DFT results

Compound, Symmetry, System, Functional, Remark, Result
La3Sn5, "Cmcm, No. 63", "r2SCAN structure, axes b < a < c", hybrid DFT (HSE06), -, areal ballistic conductance for transport normal to the (001) plane 0.302 ×10¹⁵ S/m²; areal ballistic conductance for transport normal to the (100) plane 0.248 ×10¹⁵ S/m²; areal ballistic conductance for transport normal to the (010) plane 0.245 ×10¹⁵ S/m²; areal ballistic conductance for transport normal to the (110) plane 0.248 ×10¹⁵ S/m²; areal ballistic conductance for transport normal to the (101) plane 0.283 ×10¹⁵ S/m²; areal ballistic conductance for transport normal to the (011) plane 0.275 ×10¹⁵ S/m²
dinickel boride, "I4/mcm, No. 140", -, DFT (r2SCAN), not checked against measurements, "areal ballistic conductance for transport normal to the (001) plane 1.10 ×10¹⁵ S/m²; areal ballistic conductance for transport normal to the (100) plane 0.819 ×10¹⁵ S/m²; areal ballistic conductance for transport normal to the (110) plane 0.882 ×10¹⁵ S/m²; areal ballistic conductance for transport normal to the (101) plane 1.04 ×10¹⁵ S/m²; areal ballistic conductance for transport normal to the (111) plane 1.02 ×10¹⁵ S/m²; mean ballistic G/A, averaged over all planes 0.970 ×10¹⁵ S/m²"
Na3Cu4S4, Pbam, "r2SCAN structure, axes c < a < b", hybrid DFT (HSE06), -, areal ballistic conductance for transport normal to the (001) plane 0.306 ×10¹⁵ S/m²; areal ballistic conductance for transport normal to the (100) plane 0.0170 ×10¹⁵ S/m²; areal ballistic conductance for transport normal to the (010) plane 0.0116 ×10¹⁵ S/m²; areal ballistic conductance for transport normal to the (110) plane 0.0162 ×10¹⁵ S/m²; areal ballistic conductance for transport normal to the (101) plane 0.273 ×10¹⁵ S/m²; areal ballistic conductance for transport normal to the (011) plane 0.297 ×10¹⁵ S/m²
BaAu2Sn2, "P4/nmm, No. 129", r2SCAN structure, DFT-PBEsol, -, areal ballistic conductance for transport normal to the (001) plane 0.285 ×10¹⁵ S/m²; areal ballistic conductance for transport normal to the (100) plane 0.542 ×10¹⁵ S/m²; areal ballistic conductance for transport normal to the (110) plane 0.526 ×10¹⁵ S/m²; areal ballistic conductance for transport normal to the (101) plane 0.522 ×10¹⁵ S/m²; areal ballistic conductance for transport normal to the (111) plane 0.515 ×10¹⁵ S/m²
La7Ni16, "I-42m, No. 121", r2SCAN structure, hybrid DFT (HSE06), -, areal ballistic conductance for transport normal to the (001) plane 0.206 ×10¹⁵ S/m²; areal ballistic conductance for transport normal to the (100) plane 0.223 ×10¹⁵ S/m²; areal ballistic conductance for transport normal to the (110) plane 0.226 ×10¹⁵ S/m²; areal ballistic conductance for transport normal to the (101) plane 0.230 ×10¹⁵ S/m²; areal ballistic conductance for transport normal to the (111) plane 0.230 ×10¹⁵ S/m²
Ca4Ni4Ge3, "Cmcm, No. 63", "r2SCAN structure, axes a < b < c", DFT-PBEsol, -, areal ballistic conductance for transport normal to the (001) plane 0.306 ×10¹⁵ S/m²; areal ballistic conductance for transport normal to the (100) plane 0.521 ×10¹⁵ S/m²; areal ballistic conductance for transport normal to the (010) plane 0.0971 ×10¹⁵ S/m²; areal ballistic conductance for transport normal to the (110) plane 0.488 ×10¹⁵ S/m²; areal ballistic conductance for transport normal to the (101) plane 0.523 ×10¹⁵ S/m²; areal ballistic conductance for transport normal to the (011) plane 0.177 ×10¹⁵ S/m²
BaZnSn, P63/mmc, r2SCAN structure, DFT (r2SCAN), -, areal ballistic conductance for transport normal to the (0001) plane 0.0489 ×10¹⁵ S/m²; areal ballistic conductance for transport normal to the (10-10) plane 0.0878 ×10¹⁵ S/m²; areal ballistic conductance for transport normal to the (11-20) plane 0.0884 ×10¹⁵ S/m²; areal ballistic conductance for transport normal to the (10-11) plane 0.0841 ×10¹⁵ S/m²
MgCu2-type Al2Sc, -, -, RPBE, not checked against measurements, "areal ballistic conductance for transport normal to the (001) plane 0.518 ×10¹⁵ S/m²; areal ballistic conductance for transport normal to the (110) plane 0.533 ×10¹⁵ S/m²; areal ballistic conductance for transport normal to the (111) plane 0.533 ×10¹⁵ S/m²; mean ballistic G/A, averaged over all planes 0.531 ×10¹⁵ S/m²"